First-principles data

| Formula | Case | Functional | Remark | Intrinsic coercive field from the maximum slope of the switching path, forward [MV/cm] | Homogeneous-switching coercive field from the path's steepest slope, backward [MV/cm] |
|---|---|---|---|---|---|
| polar o-ZrO$_2$ with 6.25% of the cations replaced by In and 1.56% of the O sites left vacant as compensation | all stresses relaxed to zero, one SQS model Zr$_{30}$In$_2$O$_{63}$, homogeneous (not domain-wall) switching with polar and spacer layers swapped | r2SCAN+rVV10 | this method missed its lab check; real films switch at far lower fields | 8.1 | 8.0 |
| polar orthorhombic (Pca21) Hf0.5Zr0.5O2 with Si on 6.25% of the cation sites | (001) film at -3% biaxial strain, one quasi-random Hf15Zr15Si2O64 cell, uniform polarization reversal through the tetragonal structure | LDA | the same calculation in r2SCAN+rVV10 missed its lab check; real films switch at far lower fields | 22.0 | 14.9 |
| polar orthorhombic Pca21 phase of HfO$_2$ in which aluminum replaces 6.25% of the cations, filling consecutive cation planes normal to c one at a time, and 1.56% of the oxygen atoms are removed for charge balance | uniform P → −P switching, polar ↔ spacer layer conversion, unstressed Hf$_{30}$Al$_2$O$_{63}$ cell | r2SCAN | the same calculation in r2SCAN+rVV10 missed its lab check; another path to the same state is lower; real films switch at far lower fields | 15.3 | 14.7 |
| polar orthorhombic ZrO$_2$ (space group Pca2_1) with 6.25% of the cations replaced by La and 6.25% by Nb | all stresses relaxed to zero, one SQS model Zr$_{28}$La$_2$Nb$_2$O$_{64}$, homogeneous (not domain-wall) switching with polar and spacer layers swapped | PBEsol | the same calculation in r2SCAN+rVV10 missed its lab check; real films switch at far lower fields | 6.8 | 8.5 |
| polar orthorhombic (Pca21) HfO$_2$ with Sc on 6.25% of the cation sites and F on 3.12% of the anion sites | all stresses relaxed to zero, one SQS model Hf$_{30}$Sc$_2$O$_{62}$F$_2$, homogeneous (not domain-wall) switching with polar and spacer layers swapped | r2SCAN+rVV10 | this method missed its lab check; another path to the same state is lower; real films switch at far lower fields | 18.3 | 13.9 |
| wurtzite ZnO doped with 50% Mg on the cation sites | zero external stress, single Zn$_{24}$Mg$_{24}$O$_{48}$ SQS cell, concerted ferroelectric switching via layered hexagonal geometry | r2SCAN | the same calculation in r2SCAN+rVV10 missed its lab check; real films switch at far lower fields | 10.4 | 10.5 |
| wurtzite Al$_{0.67}$Sc$_{0.33}$N doped with 8.33% B on the cation sites | Al$_{28}$Sc$_{16}$B$_4$N$_{48}$ SQS (one configuration), (0001) film strained biaxially by -1%, homogeneous +P to -P or reverse switching through the layered hexagonal structure | r2SCAN | the same calculation in r2SCAN+rVV10 missed its lab check; real films switch at far lower fields | 22.9 | 39.7 |
| wurtzite AlN doped with 8.33% La on the cation sites | Al$_{44}$La$_4$N$_{48}$ SQS (one configuration), (0001) film strained biaxially by -2%, homogeneous +P to -P or reverse switching through the layered hexagonal structure | r2SCAN+rVV10 | this method missed its lab check; real films switch at far lower fields | 51.5 | 49.0 |
| Te-substituted Pca2₁ ZrO$_2$, 12.5% of cation sites | all stresses relaxed to zero, one SQS model Zr$_{28}$Te$_4$O$_{64}$, homogeneous (not domain-wall) switching with polar and spacer layers swapped | r2SCAN | the same calculation in r2SCAN+rVV10 missed its lab check; real films switch at far lower fields | 21.7 | 20.6 |
| wurtzite AlN doped with 25% Sc on the cation sites | Al$_{36}$Sc$_{12}$N$_{48}$ SQS (one configuration), (0001) film strained biaxially by -1%, homogeneous +P to -P or reverse switching through the layered hexagonal structure | r2SCAN | the same calculation in r2SCAN+rVV10 missed its lab check; real films switch at far lower fields | 31.6 | 31.1 |
| polar orthorhombic Hf$_{0.5}$Zr$_{0.5}$O$_2$ (space group Pca2_1) with 12.5% of the cations replaced by Y and 12.5% by Nb | all stresses relaxed to zero, one SQS model Hf$_{12}$Zr$_{12}$Y$_4$Nb$_4$O$_{64}$, homogeneous (not domain-wall) switching with polar and spacer layers swapped | PBEsol | the same calculation in r2SCAN+rVV10 missed its lab check; another path to the same state is lower; real films switch at far lower fields | 11.6 | 12.8 |
| polar orthorhombic (space group No. 29) ZrO$_2$ co-substituted with Ga (3.12% of cation sites) and Sc (3.12% of cation sites) plus compensating O-site vacancies (1.56% of O sites) | zero stress, one Zr$_{30}$GaScO$_{63}$ SQS supercell, coherent switching path through the t-phase | PBEsol | the same calculation in r2SCAN+rVV10 missed its lab check; real films switch at far lower fields | 7.2 | 5.1 |